We ran r2SCAN+rVV10 on C13H14F2N6O2 (#2) and found that its distance to the next valence band is 0.03 eV. When Rb3ZnB5O10 (#14) is calculated with r²SCAN, the distance to the next valence band is 0.00 eV. We ran r²SCAN on PtGeSe (#29) and found that its distance to the next valence band is 0.14 eV. When SiTe2 (Ibam) is calculated with r2SCAN+rVV10, the distance to the next valence band is 0.34 eV.